DFT results

* carbon dioxide (P4_2/mnm): r²SCAN+D3(BJ) theoretical bandgap 7.18 eV
* Ac2Y4O8IBr (I4/mmm): HSE06 theoretical bandgap 3.23 eV
* Sr2Ni2Al (Immm): PBEsol theoretical bandgap 0.00 eV
* V2RhPd (P4/mmm): PBEsol theoretical bandgap 0.00 eV
* YPd2Sn2 (I4/mmm), with the lattice vectors of YPd2Ge2: LDA theoretical bandgap 0.00 eV
* C7H9NO2Se (P1): HISS theoretical bandgap 5.53 eV
* carbon diselenide (R-3c): r²SCAN0 theoretical bandgap 3.68 eV
* MnAl2TiO6 (R3), -0.5% biaxial strain parallel to (0001): HSE06 (remark: not the ground state) theoretical bandgap 3.38 eV